Task: estimate the r²SCAN result for the (01-12) surface plane of Al2V4O9 [P-3c1, #165] (remark: on (01−12), next to O and V).
Answer: ΔE‡_diss from H2(g) (r²SCAN) 0.37 eV, r2SCAN activation energy for dissociation of adsorbed H2 0.67 eV, r2SCAN transition-state energy for H2 dissociation 0.37 eV and final-state energy for H2 dissociation onto adjacent sites (r2SCAN) 0.14 eV

Q: What does r²SCAN give for the (010) surface plane of magnesium orthogermanate [Pnma, #62] (remark: on (010), next to Mg and O)?
A: The ΔE‡_diss from H2(g) (r²SCAN) is 0.68 eV, the r2SCAN activation energy for dissociation of adsorbed H2 is 0.87 eV, the r2SCAN transition-state energy for H2 dissociation is 0.68 eV and the final-state energy for H2 dissociation onto adjacent sites (r2SCAN) is 0.61 eV.

Task: estimate the r²SCAN result for the (110) surface plane of Ni3Ga3Al [Ia-3d, #230] (remark: on the Ni3Ga4 side of (110), nearest to Ni).
Answer: ΔE‡_diss from H2(g) (r²SCAN) 0.04 eV

Q: What does r²SCAN give for the (001) surface plane of MoGaAl [I41md, #109] (remark: on the Al side of (001), with the saddle 0.62 eV below the gas)?
A: The ΔE‡_diss from H2(g) (r²SCAN) is 0 eV.

Task: estimate the r²SCAN result for the (101) surface plane of Rh3PdIn4 [I4/mmm, #139] (remark: on the RhIn side of (101), nearest to Rh).
Answer: ΔE‡_diss from H2(g) (r²SCAN) 0.1 eV

Q: What does r²SCAN give for the (010) surface plane of InNb2MoO6 [Amm2, #38] (remark: on (010), with the saddle 0.15 eV below the gas)?
A: The ΔE‡_diss from H2(g) (r²SCAN) is 0 eV.

Q: What does r²SCAN give for the (001) surface plane of HfZrTiSi4SbSe [Pmm2, #25] (remark: on the first side of (001), next to Se and Zr)?
A: The ΔE‡_diss from H2(g) (r²SCAN) is 2.12 eV, the final-state energy for H2 dissociation onto adjacent sites (r2SCAN) is 1.84 eV and the r2SCAN transition-state energy for H2 dissociation is 2.12 eV.

Q: What does r²SCAN give for the (11-20) surface plane of Pd4PtCu4Zn [R3m, #160] (remark: on (11−20), with the saddle 0.18 eV below the gas)?
A: The ΔE‡_diss from H2(g) (r²SCAN) is 0 eV.

Task: estimate the r²SCAN result for the (001) surface plane of Nb3AlSi2Sb3 [Pmmn, #59] (remark: on (001), nearest to Sb).
Answer: ΔE‡_diss from H2(g) (r²SCAN) 1.15 eV, r2SCAN transition-state energy for H2 dissociation 1.15 eV and final-state energy for H2 dissociation onto adjacent sites (r2SCAN) 0.29 eV

Q: What does r²SCAN give for the (001) surface plane of Mg2Sc2Ti5O2N7 [I4/mmm, #139] (remark: on the ScN side of (001), next to Sc)?
A: The ΔE‡_diss from H2(g) (r²SCAN) is 1.84 eV, the r2SCAN activation energy for dissociation of adsorbed H2 is 1.91 eV and the r2SCAN transition-state energy for H2 dissociation is 1.84 eV.

Q: What does r²SCAN give for the (001) surface plane of AlZr3Si2Se3 [P21/m, #11] (remark: on (001), nearest to Se and Zr)?
A: The ΔE‡_diss from H2(g) (r²SCAN) is 1.87 eV, the final-state energy for H2 dissociation onto adjacent sites (r2SCAN) is 1.58 eV and the r2SCAN transition-state energy for H2 dissociation is 1.87 eV.

Q: What does r²SCAN give for the (01-18) surface of Y4Bi3S [R-3m] (remark: on (01−18), next to Y)?
A: The ΔE‡_diss from H2(g) (r²SCAN) is 0.77 eV, the r2SCAN activation energy for dissociation of adsorbed H2 is 0.97 eV, the r2SCAN transition-state energy for H2 dissociation is 0.77 eV and the final-state energy for H2 dissociation onto adjacent sites (r2SCAN) is 0.17 eV.

Task: estimate the r²SCAN result for the (0001) surface plane of Ba5W4O15 [P-3m1, #164] (remark: on (0001), next to Ba and O).
Answer: ΔE‡_diss from H2(g) (r²SCAN) 2.99 eV, r2SCAN activation energy for dissociation of adsorbed H2 3.06 eV and r2SCAN transition-state energy for H2 dissociation 2.99 eV

Q: What does r²SCAN give for the (111) surface of fluorite-type CoSi2 [Fm-3m] (remark: on (111), nearest to Co)?
A: The ΔE‡_diss from H2(g) (r²SCAN) is 0.52 eV and the r2SCAN transition-state energy for H2 dissociation is 0.52 eV.

Q: What does r²SCAN give for the (011) surface plane of Fe4AsP3 [Pm, #6] (remark: on the AsP side of (011), next to Fe)?
A: The ΔE‡_diss from H2(g) (r²SCAN) is 0.18 eV, the r2SCAN activation energy for dissociation of adsorbed H2 is 0.34 eV and the r2SCAN transition-state energy for H2 dissociation is 0.18 eV.

Task: estimate the r²SCAN result for the (20-1) surface plane of GaHf6N3 [P21/m, #11] (remark: on (20−1), with the saddle 0.39 eV below the gas).
Answer: ΔE‡_diss from H2(g) (r²SCAN) 0 eV

Task: estimate the r²SCAN result for the (101) surface plane of MgRhSi [Pnma, #62] (remark: on (101), nearest to Rh).
Answer: ΔE‡_diss from H2(g) (r²SCAN) 0.19 eV and final-state energy for H2 dissociation onto adjacent sites (r2SCAN) -0.62 eV

Task: estimate the r²SCAN result for the (100) surface plane of Ta2SbSe2 [P21/m, #11] (remark: on (100), next to Ta).
Answer: ΔE‡_diss from H2(g) (r²SCAN) 0.82 eV, r2SCAN activation energy for dissociation of adsorbed H2 1.16 eV, r2SCAN transition-state energy for H2 dissociation 0.82 eV and final-state energy for H2 dissociation onto adjacent sites (r2SCAN) 0.68 eV

Task: estimate the r²SCAN result for the (100) surface of MgAgSb [F-43m] (remark: on (100), nearest to Mg and Sb).
Answer: ΔE‡_diss from H2(g) (r²SCAN) 0.81 eV and r2SCAN transition-state energy for H2 dissociation 0.81 eV

Task: estimate the r²SCAN result for the (100) surface plane of cubic perovskite barium zirconate (remark: on (100), nearest to O).
Answer: ΔE‡_diss from H2(g) (r²SCAN) 0.25 eV, r2SCAN activation energy for dissociation of adsorbed H2 0.36 eV, r2SCAN transition-state energy for H2 dissociation 0.25 eV and final-state energy for H2 dissociation onto adjacent sites (r2SCAN) 0.18 eV

Task: estimate the r²SCAN result for the (0001) surface plane of ZrPbB [R-3m, #166] (remark: on (0001), next to Pb).
Answer: ΔE‡_diss from H2(g) (r²SCAN) 1.45 eV, r2SCAN transition-state energy for H2 dissociation 1.45 eV and final-state energy for H2 dissociation onto adjacent sites (r2SCAN) 1.02 eV

Task: estimate the r²SCAN result for the (100) surface plane of zirconium silicon selenide [P4/nmm, #129] (remark: on (100), next to Si and Zr).
Answer: ΔE‡_diss from H2(g) (r²SCAN) 0.03 eV, r2SCAN activation energy for dissociation of adsorbed H2 0.25 eV, r2SCAN transition-state energy for H2 dissociation 0.03 eV and final-state energy for H2 dissociation onto adjacent sites (r2SCAN) -0.83 eV

Q: What does r²SCAN give for the (010) surface plane of lutetium monogermanide [Cmcm, #63] (remark: on (010), next to Lu)?
A: The ΔE‡_diss from H2(g) (r²SCAN) is 0.29 eV, the r2SCAN activation energy for dissociation of adsorbed H2 is 0.49 eV, the r2SCAN transition-state energy for H2 dissociation is 0.29 eV and the final-state energy for H2 dissociation onto adjacent sites (r2SCAN) is -0.67 eV.

Q: What does r²SCAN give for the (112) surface plane of TiAl3-type NbGa3 (remark: on (112), with the saddle 0.53 eV below the gas)?
A: The ΔE‡_diss from H2(g) (r²SCAN) is 0 eV.

Q: What does r²SCAN give for the (001) surface plane of Ni26Bi15S16 [Pm, #6] (remark: on the Ni5S8 side of (001), nearest to Ni)?
A: The ΔE‡_diss from H2(g) (r²SCAN) is 0.14 eV and the r2SCAN transition-state energy for H2 dissociation is 0.14 eV.

Task: estimate the r²SCAN result for the (11-20) surface plane of BaSrTeS [R3m, #160] (remark: on (11−20), next to Ba, S and Sr).
Answer: ΔE‡_diss from H2(g) (r²SCAN) 0.59 eV, r2SCAN activation energy for dissociation of adsorbed H2 0.73 eV, r2SCAN transition-state energy for H2 dissociation 0.59 eV and final-state energy for H2 dissociation onto adjacent sites (r2SCAN) 0.56 eV

Task: estimate the r²SCAN result for the (001) surface plane of AlZr3Si2Te3 [Pmmn, #59] (remark: on (001), nearest to Te and Zr).
Answer: ΔE‡_diss from H2(g) (r²SCAN) 2.03 eV, r2SCAN transition-state energy for H2 dissociation 2.03 eV and final-state energy for H2 dissociation onto adjacent sites (r2SCAN) 1.59 eV

Task: estimate the r²SCAN result for the (001) surface of ScRu2Si2 [I4/mmm] (remark: on (001), next to Sc and Si).
Answer: ΔE‡_diss from H2(g) (r²SCAN) 0.35 eV, r2SCAN activation energy for dissociation of adsorbed H2 0.56 eV and r2SCAN transition-state energy for H2 dissociation 0.35 eV

Q: What does r²SCAN give for the (111) surface plane of LiIrGaAl [F-43m, #216] (remark: on the first side of (111), next to Al and Ir)?
A: The ΔE‡_diss from H2(g) (r²SCAN) is 0.46 eV, the r2SCAN activation energy for dissociation of adsorbed H2 is 0.54 eV and the r2SCAN transition-state energy for H2 dissociation is 0.46 eV.

Q: What does r²SCAN give for the (111) surface of LiRhCdSn [F-43m] (remark: on the Cd side of (111), nearest to Rh)?
A: The ΔE‡_diss from H2(g) (r²SCAN) is 0.13 eV and the r2SCAN transition-state energy for H2 dissociation is 0.13 eV.

Task: estimate the r²SCAN result for the (110) surface plane of CsCl-type lithium auride [Pm-3m, #221] (remark: on (110), next to Au and Li).
Answer: ΔE‡_diss from H2(g) (r²SCAN) 0.41 eV and r2SCAN transition-state energy for H2 dissociation 0.41 eV

Q: What does r²SCAN give for the (0001) surface of Ni4Cu7Zn [P63] (remark: on the NiCuZn side of (0001), with the saddle 0.39 eV below the gas)?
A: The ΔE‡_diss from H2(g) (r²SCAN) is 0 eV.